ordered Mg0.75Zn0.25O in P4/mmm, under an applied pressure of 5 GPa | DFT (PBEsol) | volume change -2.778 %